Calculated properties

compound; symmetry; theory; remark; result
FrGaO2; I-42d; r2SCAN; -; "elastic stiffness c13 61.13 GPa; elastic stiffness c33 87.58 GPa; elastic stiffness c44 42.54 GPa; Poisson's ratio (Voigt–Reuss–Hill average) 0.312; longitudinal wave velocity of the polycrystalline aggregate 4.027 km s⁻¹; shear sound speed (polycrystalline) 2.105 km s⁻¹"
ordered In0.25Al0.75As0.5Sb0.5; R3m; HSE06; -; "elastic stiffness c13 31.37 GPa; elastic stiffness c33 120.7 GPa; elastic stiffness c44 29.90 GPa; Poisson's ratio (Voigt–Reuss–Hill average) 0.262; empirical Vickers hardness estimate 5.138 GPa; longitudinal wave velocity of the polycrystalline aggregate 4.867 km s⁻¹"
Nb3Au; P4/mmm; r2SCAN; -; "elastic stiffness c13 144.8 GPa; elastic stiffness c33 240.5 GPa; elastic stiffness c44 44.90 GPa; Poisson's ratio (Voigt–Reuss–Hill average) 0.374; longitudinal wave velocity of the polycrystalline aggregate 4.754 km s⁻¹; shear sound speed (polycrystalline) 2.135 km s⁻¹"
SrMgBiH; P4/nmm; HSE06; -; "elastic stiffness c13 21.85 GPa; elastic stiffness c33 42.36 GPa; elastic stiffness c44 27.83 GPa; Poisson's ratio (Voigt–Reuss–Hill average) 0.216; longitudinal wave velocity of the polycrystalline aggregate 3.480 km s⁻¹; shear sound speed (polycrystalline) 2.094 km s⁻¹"
Nb4Rh4Ga2BiSb; I-4; PBEsol; -; "elastic stiffness c13 133.7 GPa; elastic stiffness c33 245.4 GPa; elastic stiffness c44 72.33 GPa; Poisson's ratio (Voigt–Reuss–Hill average) 0.330; longitudinal wave velocity of the polycrystalline aggregate 5.266 km s⁻¹; shear sound speed (polycrystalline) 2.653 km s⁻¹"
YTiN2; R-3m; PBEsol; -; "elastic stiffness c13 133.5 GPa; elastic stiffness c33 455.2 GPa; elastic stiffness c44 177.4 GPa; Poisson's ratio (Voigt–Reuss–Hill average) 0.214; longitudinal wave velocity of the polycrystalline aggregate 8.554 km s⁻¹; shear sound speed (polycrystalline) 5.158 km s⁻¹"
Co3RuGeSi3; R3; PBEsol; -; "elastic stiffness c13 155.2 GPa; elastic stiffness c33 377.1 GPa; elastic stiffness c44 102.7 GPa; maximum spin magnetic moment on a single atom 0.282 Bohr magnetons; Poisson's ratio (Voigt–Reuss–Hill average) 0.299; longitudinal wave velocity of the polycrystalline aggregate 6.780 km s⁻¹"
In3Ga4P7; R3m; PBEsol; -; "elastic stiffness c13 40.06 GPa; elastic stiffness c33 153.0 GPa; elastic stiffness c44 36.60 GPa; Poisson's ratio (Voigt–Reuss–Hill average) 0.267; empirical Vickers hardness estimate 6.238 GPa; longitudinal wave velocity of the polycrystalline aggregate 5.395 km s⁻¹"
CaHgBr2; R-3m; PBEsol; -; "elastic stiffness c13 3.36 GPa; elastic stiffness c33 8.51 GPa; elastic stiffness c44 2.12 GPa; Poisson's ratio (Voigt–Reuss–Hill average) 0.262; longitudinal wave velocity of the polycrystalline aggregate 1.711 km s⁻¹; shear sound speed (polycrystalline) 0.972 km s⁻¹"
ordered Cd0.25Hg0.25Zn0.5Te; P-4m2; PBEsol; -; "elastic stiffness c13 38.27 GPa; elastic stiffness c33 61.36 GPa; elastic stiffness c44 24.90 GPa; Poisson's ratio (Voigt–Reuss–Hill average) 0.325; longitudinal wave velocity of the polycrystalline aggregate 3.307 km s⁻¹; shear sound speed (polycrystalline) 1.685 km s⁻¹"
NbRu2; I4/mmm; PBEsol; -; "elastic stiffness c13 188.3 GPa; elastic stiffness c33 402.9 GPa; elastic stiffness c44 48.65 GPa; orientationally averaged unscreened plasma frequency 5.916 eV; bare in-plane plasma frequency ωp,ab 6.695 eV; ωp ∥ c 3.918 eV"
ordered Ti0.5Zr0.5Cu; P4mm; HSE06; -; "elastic stiffness c13 101.7 GPa; elastic stiffness c33 188.0 GPa; elastic stiffness c44 72.91 GPa; Poisson's ratio (Voigt–Reuss–Hill average) 0.295; longitudinal wave velocity of the polycrystalline aggregate 5.442 km s⁻¹; shear sound speed (polycrystalline) 2.937 km s⁻¹"
La2AsS; P4/mmm; r2SCAN; -; "elastic stiffness c13 24.25 GPa; elastic stiffness c33 183.4 GPa; elastic stiffness c44 30.73 GPa; Poisson's ratio (Voigt–Reuss–Hill average) 0.254; longitudinal wave velocity of the polycrystalline aggregate 4.863 km s⁻¹; shear sound speed (polycrystalline) 2.793 km s⁻¹"
Ta3Mn2Fe; P4/mmm; PBEsol; -; "elastic stiffness c13 163.6 GPa; elastic stiffness c33 433.4 GPa; elastic stiffness c44 81.86 GPa; maximum spin magnetic moment on a single atom 0.845 Bohr magnetons; Poisson's ratio (Voigt–Reuss–Hill average) 0.323; longitudinal wave velocity of the polycrystalline aggregate 5.243 km s⁻¹"
CdZr2Al; P4/mmm; LDA; -; "elastic stiffness c13 93.62 GPa; elastic stiffness c33 153.2 GPa; elastic stiffness c44 89.45 GPa; Poisson's ratio (Voigt–Reuss–Hill average) 0.318; longitudinal wave velocity of the polycrystalline aggregate 4.968 km s⁻¹; shear sound speed (polycrystalline) 2.569 km s⁻¹"
ordered Sc0.5In0.25Al0.25N; P3m1; LDA+SOC; -; "elastic stiffness c13 134.0 GPa; elastic stiffness c33 175.8 GPa; elastic stiffness c44 61.74 GPa; Poisson's ratio (Voigt–Reuss–Hill average) 0.351; longitudinal wave velocity of the polycrystalline aggregate 7.147 km s⁻¹; shear sound speed (polycrystalline) 3.424 km s⁻¹"
TaAgZnIn; P4mm; PBEsol; -; "elastic stiffness c13 109.3 GPa; elastic stiffness c33 153.3 GPa; elastic stiffness c44 60.34 GPa; Poisson's ratio (Voigt–Reuss–Hill average) 0.340; longitudinal wave velocity of the polycrystalline aggregate 4.109 km s⁻¹; shear sound speed (polycrystalline) 2.023 km s⁻¹"
ordered AlAs0.25Sb0.75; P-4m2; r2SCAN; -; "elastic stiffness c13 43.81 GPa; elastic stiffness c33 91.37 GPa; elastic stiffness c44 43.87 GPa; Poisson's ratio (Voigt–Reuss–Hill average) 0.257; empirical Vickers hardness estimate 5.254 GPa; longitudinal wave velocity of the polycrystalline aggregate 5.096 km s⁻¹"
LaTeF; P4/nmm; r2SCAN; -; "elastic stiffness c13 55.25 GPa; elastic stiffness c33 87.21 GPa; elastic stiffness c44 42.01 GPa; Poisson's ratio (Voigt–Reuss–Hill average) 0.288; longitudinal wave velocity of the polycrystalline aggregate 4.211 km s⁻¹; shear sound speed (polycrystalline) 2.298 km s⁻¹"
Nb2In; I4/mmm; PBEsol; -; "elastic stiffness c13 101.2 GPa; elastic stiffness c33 191.8 GPa; elastic stiffness c44 85.41 GPa; orientationally averaged unscreened plasma frequency 3.973 eV; bare in-plane plasma frequency ωp,ab 4.573 eV; product of resistivity and electron mean free path, averaged over directions 12.21 10⁻¹⁶ Ω m²"
Hf2N2S; P63/mmc; PBEsol; -; "elastic stiffness c13 108.0 GPa; elastic stiffness c33 284.9 GPa; elastic stiffness c44 87.29 GPa; Poisson's ratio (Voigt–Reuss–Hill average) 0.309; longitudinal wave velocity of the polycrystalline aggregate 5.397 km s⁻¹; shear sound speed (polycrystalline) 2.835 km s⁻¹"
Al2PAs; I-42d; PBEsol; -; "elastic stiffness c13 60.21 GPa; elastic stiffness c33 117.9 GPa; elastic stiffness c44 55.55 GPa; Poisson's ratio (Voigt–Reuss–Hill average) 0.272; empirical Vickers hardness estimate 6.451 GPa; longitudinal wave velocity of the polycrystalline aggregate 6.665 km s⁻¹"
Ba2Mg2O2SeTe; P3m1; PBEsol; -; "elastic stiffness c13 31.79 GPa; elastic stiffness c33 67.35 GPa; elastic stiffness c44 26.11 GPa; Poisson's ratio (Voigt–Reuss–Hill average) 0.299; longitudinal wave velocity of the polycrystalline aggregate 4.093 km s⁻¹; shear sound speed (polycrystalline) 2.192 km s⁻¹"
Cs2MoBr5; P4/mmm; PBEsol; not the ground state; "elastic stiffness c13 7.29 GPa; elastic stiffness c33 52.50 GPa; elastic stiffness c44 6.04 GPa; Poisson's ratio (Voigt–Reuss–Hill average) 0.258; longitudinal wave velocity of the polycrystalline aggregate 2.258 km s⁻¹; shear sound speed (polycrystalline) 1.289 km s⁻¹"
TiVCo2As2; P-4m2; PBEsol; -; "elastic stiffness c13 129.1 GPa; elastic stiffness c33 290.4 GPa; elastic stiffness c44 87.09 GPa; maximum spin magnetic moment on a single atom 0.903 Bohr magnetons; Poisson's ratio (Voigt–Reuss–Hill average) 0.298; longitudinal wave velocity of the polycrystalline aggregate 6.369 km s⁻¹"
HfPtCu2; P4/mmm; HSE06; -; "elastic stiffness c13 119.4 GPa; elastic stiffness c33 162.8 GPa; elastic stiffness c44 24.56 GPa; Poisson's ratio (Voigt–Reuss–Hill average) 0.411; longitudinal wave velocity of the polycrystalline aggregate 3.736 km s⁻¹; shear sound speed (polycrystalline) 1.449 km s⁻¹"
YScZr; P3m1; PBEsol; -; "elastic stiffness c13 28.89 GPa; elastic stiffness c33 113.2 GPa; elastic stiffness c44 24.53 GPa; orientationally averaged unscreened plasma frequency 3.297 eV; bare in-plane plasma frequency ωp,ab 3.688 eV; ωp ∥ c 2.325 eV"
NaAu2Cl3; I4/mmm; HSE06; doubtful: it relaxed to a cell whose proportions differ from the given one's by over 8%; "elastic stiffness c13 11.07 GPa; elastic stiffness c33 151.8 GPa; elastic stiffness c44 1.59 GPa; Poisson's ratio (Voigt–Reuss–Hill average) 0.305"
Sr2H2O2ClBr; P3m1; PBEsol; -; "elastic stiffness c13 21.60 GPa; elastic stiffness c33 61.68 GPa; elastic stiffness c44 10.85 GPa; Poisson's ratio (Voigt–Reuss–Hill average) 0.322; longitudinal wave velocity of the polycrystalline aggregate 4.051 km s⁻¹; shear sound speed (polycrystalline) 2.076 km s⁻¹"
ThOHI; R-3m; rVV10; -; "elastic stiffness c13 14.12 GPa; elastic stiffness c33 54.26 GPa; elastic stiffness c44 10.88 GPa; Poisson's ratio (Voigt–Reuss–Hill average) 0.257"
RbTlSe; R3m; HSE12s+SOC; -; "elastic stiffness c13 11.97 GPa; elastic stiffness c33 23.15 GPa; elastic stiffness c44 9.15 GPa; Poisson's ratio (Voigt–Reuss–Hill average) 0.295; longitudinal wave velocity of the polycrystalline aggregate 2.095 km s⁻¹; shear sound speed (polycrystalline) 1.130 km s⁻¹"
RuCu3; I4/mmm; PBEsol; -; "elastic stiffness c13 180.1 GPa; elastic stiffness c33 251.4 GPa; elastic stiffness c44 109.3 GPa; orientationally averaged unscreened plasma frequency 3.059 eV; bare in-plane plasma frequency ωp,ab 2.898 eV; ωp ∥ c 3.358 eV"